[PBEsol] (111)-stacked superlattice of SrO and BaO, both in the sodium chloride structure, period of 2 + 2 cation planes, relaxed to zero stress, R-3m, pseudocubic frame with a ≤ b ≤ c, mechanically clamped single-domain response at 0 K (remark: not checked against measurements): lowest principal static permittivity = 35.6, middle principal static permittivity = 40.9, highest principal static permittivity = 40.9
[LDA] perovskite cell of 8 BaTiO₃ units with 2 of its barium atoms replaced by lead, 1 SQS, σ = 0, Cm, apc ≤ bpc ≤ cpc, monodomain, 0 K, clamped lattice (remark: the same calculation in r2SCAN+rVV10 missed its lab check; the cell is polar, so this may be a frozen ferroelectric's response): lowest principal static permittivity = 48.5, middle principal static permittivity = 247, highest principal static permittivity = 312
[LDA] rutile TiO2 with 1 Zn for Ti and 1 W for Ti in 16 formula units, lowest arrangement found, stress-free, space group Fmm2, the ideal rutile cell's axes a ≤ b, single domain at 0 K and fixed strain (remark: the same calculation in r2SCAN+rVV10 missed its lab check; functionals disagree over twofold along one direction; undoped rutile TiO2 comes out much too soft): lowest principal static permittivity = 178, middle principal static permittivity = 215, highest principal static permittivity = 262
[r²SCAN+rVV10 with PBEsol's Born charges and ε∞] anatase TiO₂:In,Ta (1 In and 1 Ta at Ti sites, 16-formula-unit cell), lowest-energy arrangement found, stress-free relaxation, space group Pm, anatase axes a ≤ b, mechanically clamped single domain at 0 K (remark: this method missed its lab check; functionals disagree on whether it's polar): lowest principal static permittivity = 24.8, middle principal static permittivity = 65.1, highest principal static permittivity = 87.3
[r²SCAN+rVV10 with PBEsol's Born charges and ε∞] perovskite BaZrO₃ with 2 Sc substituting for Zr and 1 O vacancy per 8 formula units, lowest-energy configuration found, zero stress, SG P4/mmm, pseudocubic a ≤ b ≤ c, single-domain, 0 K, strain held fixed (remark: this method missed its lab check; functionals disagree on whether it's polar; its symmetry isn't settled): lowest principal static permittivity = 40.4, middle principal static permittivity = 40.4, highest principal static permittivity = 42.9